Task: estimate the DFT (r2SCAN) result for Li3InSb2 (space group Ibam).
Answer: states at Fermi level with spin-orbit coupling 0.04 per eV per atom

Task: estimate the DFT (r2SCAN) result for a dilute Se impurity in cubic NbN (remark: it replaces N; with a chemical potential of -1.78 eV for the replaced atom).
Answer: heat of solution from its element 1.92 eV

Q: What does hybrid DFT (HSE06) give for the (001) surface of C10H8N6Se2Zn (space group Cmce) (ending in Se over 2 H, C2N2 (out of C2N3), C, C4H4, C2N3, 2 H and Zn, from the bulk band edges)?
A: The electron affinity is 3.73 eV.

Task: estimate the DFT (r2SCAN) result for the (011) Zr₂TiN surface (space group Immm) (terminated by a half layer of Ti, with Zr beneath).
Answer: surface energy 2.18 J/m²